First-principles data

[hybrid DFT (HSE06)] quartz (SiO2) (space group P3221), vacancy–Zr complex (Vac_O–Zr_Si), charge -1, spin 1/2, about C1 symmetry, nucleus: Si with 3 O at 1.68 Å, 2.66 Å from the atom with the most spin (remark: the isotropic part lacks core polarization): principal ²⁹Si hyperfine value (smallest in size) = 66.1 MHz, principal ²⁹Si hyperfine value (middle in size) = 81.2 MHz, principal ²⁹Si hyperfine value (largest in size) = 89.7 MHz
[hybrid DFT (HSE06)] diamond cubic Si (space group Fd-3m), Zn–N complex (Zn_Si–N_Si), charge 0, spin 1/2, about Cs symmetry, nucleus: Si with 3 Si at 2.32 to 2.36 Å and 1 Zn at 2.48 Å, with the most spin, mean of 2 alike (remark: the isotropic part lacks core polarization): principal ²⁹Si hyperfine value (smallest in size) = -57.0 MHz, principal ²⁹Si hyperfine value (middle in size) = -58.7 MHz, principal ²⁹Si hyperfine value (largest in size) = -130 MHz
[hybrid DFT (HSE06)] 3C-SiC, B-on-C substitution (B_C), 3C polytype, charge 0, spin 1/2, about C1 symmetry, nucleus: Si with 3 C at 1.88 to 1.91 Å and 1 B at 1.93 Å, 1.93 Å from the atom with the most spin (remark: the isotropic part lacks core polarization): principal ²⁹Si hyperfine value (smallest in size) = 6.09 MHz, principal ²⁹Si hyperfine value (middle in size) = 14.9 MHz, principal ²⁹Si hyperfine value (largest in size) = 16.3 MHz